First-principles data

According to DD-PBE0 on HSE06 geometries, Be on Al's site next to Hf on Al's site in wurtzite AlN [P63mc] (charge -1, spin 1/2, about C1 symmetry, nucleus: Al with 4 N at 1.87 to 1.90 Å, 5.36 Å from the atom with the most spin) (remark: the isotropic part lacks core polarization) has an isotropic hyperfine parameter a for ²⁷Al of 18.4 MHz and a b(²⁷Al) = (A∥ − A_iso)/2 of 0.92 MHz.